First-principles data

Compound; Case; Functional; Remark; Stable charge with the Fermi level at the VBM of amorphous Si3N4 [e]; Stable charge with the Fermi level at the CBM of amorphous Si3N4 [e]
a Si dangling bond (backed by three N) with Al in place of the Si near the interface of SiO2 on Si3N4; 2.0 Å into the amorphous Si3N4 from interface 1; HISS; "one site in one model; shallow levels aren't counted; includes a wider rearrangement of the stack"; 2; -3